Q: What does revTPSS give for monoclinic SiGe4C in Cm (remark: doubtful: it includes the strain energy of another functional's geometry)?
A: The alloy formation enthalpy from the Imm2 parent compounds Si5C and Ge5C is 44.12 meV atom⁻¹.